When tetragonal niobium molybdenum nitride NbMoN (P4/nmm, #129) is calculated with r2SCAN, the total magnetic moment per atom is 0.0 μB per atom.